Simulation summary

* cleavage of the Si–Ge bond by aqueous F⁻ in the SiH2F-GeH3 cluster model of SiGe, 3 further explicit waters, etchant at 1 mol/L, associative path: ωB97M-V/SMD//B3LYP-D4 (remark: this method missed its lab check) Gibbs free energy of association of the separated reactants into the reactant complex at 25 °C 39.4 kJ mol⁻¹, relative Gibbs energy of intermediate 1 (adduct, 25 °C, separated reactants = 0) -1.9 kJ mol⁻¹, ΔG(IM2) relative to isolated reactants (adduct, T = 25 °C) 41.2 kJ mol⁻¹, Gibbs energy ΔG of the Si–Ge bond-breaking transition state TS3 at 25 °C referenced to infinitely separated reactants 45.4 kJ mol⁻¹, G_rel of intermediate 3 (bond cleaved, new substituent on the central atom, 25 °C, zero at isolated reactants) 21.0 kJ mol⁻¹, Gibbs free energy change at 25 °C from the separated reactants to transition state 4 (H-transfer step) 27.5 kJ mol⁻¹
* wet-chemical Ge-H bond oxidation by aqueous H2O2 in a Ge(GeH3)2(SiH3)-H cluster representing SiGe, 3 further explicit waters, etchant at 1 mol/L, one-step oxidation: ωB97M-V/C-PCM//B3LYP-D4 (remark: this method missed its lab check) Gibbs free energy of association of the separated reactants into the reactant complex at 25 °C 45.5 kJ mol⁻¹, free energy of the product complex with respect to the isolated reactants at 25 °C -321.1 kJ mol⁻¹
* aqueous Ge–Si cleavage reaction between HF2⁻ and Ge(OSiH3)2(SiH3)-SiH3 (a molecular model of SiGe with a native oxide overlayer), 3 further explicit waters, etchant at 1 mol/L, associative path: LC-ωPBE-D3(BJ)/SMD//B3LYP-D4 (remark: this method missed its lab check) Gibbs free energy of association of the separated reactants into the reactant complex at 25 °C 29.5 kJ mol⁻¹, relative Gibbs energy of intermediate 1 (adduct, 25 °C, separated reactants = 0) 36.6 kJ mol⁻¹, relative free energy of the bond-cleaved second intermediate bearing a new group on its center (25 °C, sum of isolated reactants set to zero) 148.1 kJ mol⁻¹, free energy of the product complex with respect to the isolated reactants at 25 °C -15.8 kJ mol⁻¹
* aqueous oxidation of the Si-Si bond of Si(BH3⁻)(SiH3)(OH)-SiH3 (a cluster model of silicon with boron) by H2O2, 3 further explicit waters, etchant at 1 mol/L, one-step oxidation: ωB97M-V/C-PCM//B3LYP-D4 (remark: this method missed its lab check) Gibbs free energy of association of the separated reactants into the reactant complex at 25 °C 15.3 kJ mol⁻¹, Gibbs energy of the transition state relative to the separated reactants (2 Si-O bonds form, Si-Si breaks, O-O breaks and 5 H transfers, 25 °C) 123.7 kJ/mol, free energy of the product complex with respect to the isolated reactants at 25 °C -512.4 kJ mol⁻¹
* cleavage of the Si–F bond by water, assisted by H3PO4, in the Si(SiH3)3–F cluster model of halogen-etched silicon in aqueous solution, 3 further explicit waters, etchant at 1 mol/L, direct path with no adduct: r2SCAN-D4/SMD//B3LYP-D4 (remark: this method missed its lab check) Gibbs free energy of association of the separated reactants into the reactant complex at 25 °C 25.0 kJ mol⁻¹, G(TS) − G(separated reactants) for Si–O bond making, Si–F bond breaking and 4 H transfers at 25 °C 68.8 kJ mol⁻¹, free energy of the product complex with respect to the isolated reactants at 25 °C 19.9 kJ mol⁻¹
* nucleophilic cleavage of the Si–O bond of Si(OH)3–OZr(OH)3, a molecular model of zirconium silicate, by the F⁻ ion in water, 3 further explicit waters, etchant at 1 mol/L, associative path: ωB97M-V/C-PCM//B3LYP-D4 (remark: this method missed its lab check; includes the metal's uptake of water; the metal may hold too few waters; forms with a further bridge, which can be much lower, were left out) Gibbs free energy of association of the separated reactants into the reactant complex at 25 °C -73.9 kJ mol⁻¹, G_rel of the 1st TS (forming Si–F bond, 25 °C, zero at separated reactants) -0.3 kJ mol⁻¹, G_rel of the intermediate (adduct, 25 °C, separated reactants as reference) -42.3 kJ mol⁻¹, Gibbs free energy of TS2 (Si–O bond cleavage) relative to the separated reactants at 25 °C -14.3 kJ mol⁻¹, free energy of the product complex with respect to the isolated reactants at 25 °C -41.3 kJ mol⁻¹
* the aqueous oxidation of the Si-C bond of SiF3-CH3 (a cluster model of a low-k organosilicate) by HO2⁻, 3 further explicit waters, etchant at 1 mol/L, multistep oxidation: ωB97M-V/SMD//B3LYP-D4 (remark: this method missed its lab check) Gibbs free energy of association of the separated reactants into the reactant complex at 25 °C 32.1 kJ mol⁻¹, G_rel of the intermediate (adduct, 25 °C, separated reactants as reference) -25.5 kJ mol⁻¹, free energy of the product complex with respect to the isolated reactants at 25 °C -385.9 kJ mol⁻¹
* NH2O⁻ attack on Si(SiH3)3-H (a cluster representing silicon) with Si–H cleavage in water, 3 further explicit waters, etchant at 1 mol/L, associative path: DLPNO-CCSD(T)/CBS//B3LYP-D4 plus ωB97M-V/SMD solvation (remark: this method missed its lab check) Gibbs free energy of association of the separated reactants into the reactant complex at 25 °C 30.9 kJ mol⁻¹, G_rel of the 1st TS (forming Si–O bond, 25 °C, zero at separated reactants) 35.8 kJ mol⁻¹, G_rel of the intermediate (adduct, 25 °C, separated reactants as reference) 16.7 kJ mol⁻¹, ΔG‡ of TS2 (Si–H scission with H transfer, 25 °C) measured from the separated reactants 90.4 kJ mol⁻¹, free energy of the product complex with respect to the isolated reactants at 25 °C -27.3 kJ mol⁻¹